Computed values

(110) AlAu2 surface (Cmc21, no. 36), 9.6 Å slab by r²SCAN => mean distance to the nearest neighbour 2.563 Å, distance between the film's outermost nuclei 8.978 Å, shortest distance between two atoms 2.480 Å
(110) SnCuRhMg surface (F-43m, no. 216), 6.7 Å slab by r²SCAN (remark: doubtful) => density of states within about 0.2 eV of the Fermi level 0.478 states/eV per atom
Bi2Zr6As (P31m, no. 157), Sb atom occupying a Bi lattice site, 1 in every 6 substituted by LDA => density of states within about 0.4 eV of the Fermi level 0.860 states/eV per atom
Pt8La2P (Cm, no. 8), neutral Pt-site vacancy (site 1 of 5), relative to the pure elements, supercell of 33 atoms by r2SCAN+SOC (remark: doubtful: it includes the strain energy of another functional's geometry) => formation energy 1.38 eV
SnSrO3 (R-3c, no. 167), Ag atom occupying a Sr lattice site, 25% Ag doping by r2SCAN+D3(BJ)-ATM (remark: doubtful: the cells may differ in a second way, such as a distortion that only some of them made, so their differences needn't come from the stated change) => largest spin moment on one atom 0.368 μB
In8Se, (100) film, about 11 Å thick, with Ga for the outermost In by HSE06 => work function 4.00 eV
(11-20) AlB2-type Zn2Sc surface, 4.3 Å slab by LDA => work function 4.06 eV
1T-PtSe2 (P-3m1), Ti substituting for Pt, 1 in 9 by PET-OMAD-S (machine-learned potential) (remark: doubtful: it includes the strain energy of another functional's geometry) => substitution energy -1.34 eV
In2Sc2Y2O (I4/mmm, no. 139) by LDA (remark: doubtful: it includes the strain energy of another functional's geometry) => formation energy -1.41 eV per atom
LiCu2Si (Fm-3m), Fe substituting for Cu, 1 in 16 by HSE06 (remark: doubtful) => net spin moment of the cell 3.079 μB
BaRh2In (R-3m) by PET-OMat-S (machine-learned potential) => volume 26.7 Å³ per atom
(110) ZnSr2Ba surface (P4mm, no. 99), 11.4 Å slab by PBEsol (remark: doubtful) => density of states within about 0.2 eV of the Fermi level 1.270 states/eV per atom
Ta3V3Rh2 (R32), (10-10) surface, 6.0 Å film by r²SCAN => work function 4.08 eV
GdPt2Ge2 (P4/nmm), (100) surface, 6.4 Å film by PBEsol => calculated band gap 0.00 eV
ordered Cd0.25Hg0.5Zn0.25Te (P-42m, no. 111), In atom occupying a Zn lattice site, 1 in every 4 substituted by r²SCAN (remark: doubtful) => substitution energy 0.50 eV
CdAlSbS (R3m), (11-20) surface, 8.5 Å film by HSE06 => surface energy 0.44 J/m²
InSrBa, (110) film, roughly 14 Å in thickness, outermost Ba sites occupied by Ca by WC => work function 1.99 eV
ordered Hg0.4Zn0.6Se0.2Te0.8 (R3m, no. 160) by PBEsol => shear modulus (Hill average) 19.10 GPa, Young's modulus (Hill average) 50.62 GPa, elastic constant C11 76.91 GPa, elastic constant C12 34.64 GPa, elastic constant C13 31.08 GPa, elastic constant C33 86.63 GPa
PbO2 (Pnma), (100) surface, 16.3 Å film by r²SCAN => density of states within about 0.2 eV of the Fermi level 0.101 states/eV per atom
NbTiO4 (Cm, no. 8), neutral O-site vacancy (site 7 of 9), 36-atom supercell by HSE12 (remark: doubtful: the run may have ended in a false, metastable or unconverged electronic or spin state) => density of states within about 0.4 eV of the Fermi level 0.226 states/eV per atom
AuCu7 (P-6m2, no. 187) by BEEF-vdW => density of states within about 0.4 eV of the Fermi level 0.311 states/eV per atom
Ga8Al4As2BiSb9 (P3m1, no. 156), middle pair by r²SCAN => interaction energy of the pair (negative for attraction) -0.095 eV
Sn3Se3S, sheet by WC => ionization energy 4.98 eV
(100) AgNbHf surface (P4/nmm, no. 129), 6.8 Å slab by r²SCAN => work function 3.66 eV
VSc2O5 (I-4, no. 82), Nb atom occupying a vanadium lattice site (4-fold site), 1 in every 5 substituted by HSE06 (remark: doubtful) => calculated widest gap near the Fermi level 1.841 eV
CuMgNaF6 (P312, no. 149), neutral F-site vacancy, relative to the pure elements, supercell of 27 atoms by r2SCAN+rVV10 => formation energy 2.72 eV
(110) TiSrF6 surface (Fm-3m, no. 225), 9.1 Å slab by HSE06 => surface energy 0.52 J/m²
ordered In1.5Ga1.5Se4 (R-3m, no. 166), neutral Ga-site vacancy (6-fold site), relative to the pure elements, supercell of 28 atoms by HSE06 (remark: doubtful: it includes the strain energy of another functional's geometry) => formation energy -0.61 eV
Sb2S3, neutral Sb-site vacancy (3-fold site) in a sheet, 30-atom supercell by r²SCAN => height between the outermost atoms 5.150 Å, mean outward shift of the defect site's first shell of neighbours 0.362 Å, largest shift of a host atom 1.173 Å
Al4CuPt3Ca2 (P-4m2, no. 115), neutral Pt-site vacancy (4-fold site), 30-atom supercell by r2SCAN+SOC => density of states within about 0.4 eV of the Fermi level 0.435 states/eV per atom
(11-20) ordered Mg0.25Hg0.75Se0.25Te0.75 surface (R3m, no. 160), 6.8 Å slab by WC => calculated smallest direct gap 1.272 eV
In3Se2 (Fdd2, no. 43) by PBEsol => lattice constant a 12.13 Å, lattice constant b 13.19 Å, lattice constant c 6.263 Å, density 6.660 g/cm³, mean distance to the nearest neighbour 2.851 Å, shortest distance between two atoms 2.827 Å